Computed values

Zn/TiN(111) (Ti-terminated, clean), single adatom, no chemical reaction with the support by RPBE (remark: the same calculation in r2SCAN+rVV10 missed its lab check; the slab's magnetism may be an artefact) => single-atom adsorption strength relative to the gas-phase atom (higher = more strongly bound) 1.21 eV
single Ta adatom on α-cristobalite SiO2(101) with 4.9 F per nm², no chemical reaction with the support by rev-vdW-DF2 (remark: the same calculation in r2SCAN+rVV10 missed its lab check; rests on an intact structure that is metastable against reacting with the surface) => single-atom adsorption strength relative to the gas-phase atom (higher = more strongly bound) 0.18 eV